spinel cadmium indium oxide (Fd-3m, No. 227), +2.4% biaxial strain parallel to (111), zero out-of-plane strain / MACE-MPA-0 (machine-learned potential) / lowest optical-branch frequency at the BZ center (negative for an imaginary mode): 77.22 1/cm